Computed values

[GGA-PBEsol] Hf2W (C2/m): mean distance from the W site to its 8 nearest neighbours = 2.842 Å